monoclinic CuCd(SeO3)2 [P21/c, no. 14]; HSE06+D3 (remark: in its own antiferromagnetic order); net spin moment 0.00 μ_B/atom